First-principles data

Within hybrid DFT (HSE06), Al-site B neighboring Al-site Zr in w-AlN (charge -1, spin 1, about Cs symmetry, nucleus: N with 3 Al at 1.83 to 1.85 Å and 1 Zr at 2.40 Å, 2.4 Å from the atom with the most spin) (remark: sensitive to the k-mesh) is found to have a net p spin on the atom (in its PAW sphere) of 0.016 electrons. Al-site Ga neighboring O-site N in α-Al2O3 (R-3c) (charge 0, spin 1/2, about C1 symmetry, nucleus: O with 4 Al at 1.86 to 1.97 Å, 2.83 Å from the atom with the most spin) was studied in hybrid DFT (HSE06), where its net p spin on the atom (in its PAW sphere) equals 0.011 electrons. Within hybrid DFT (HSE06), O-site N neighboring Hf-site Zr in monoclinic HfO2 (charge 0, spin 1/2, on the O site with 3 Hf at a mean 2.08 Å, about C1 symmetry, nucleus: O with 3 Hf at 2.14 to 2.26 Å and 1 Zr at 2.25 Å, 2.97 Å from the atom with the most spin) (remark: this charge is never the stable one) is found to have a net p spin on the atom (in its PAW sphere) of 0.011 electrons. Within hybrid DFT (HSE06), In-site Os in bixbyite In2O3 (charge +3, spin 1, on the In site with 6 O at a mean 2.19 Å, about C2 symmetry, nucleus: O with 1 Os at 2.08 Å and 3 In at 2.16 to 2.30 Å, 2.08 Å from the atom with the most spin, mean of 2 alike) is found to have a net p spin on the atom (in its PAW sphere) of 0.002 electrons.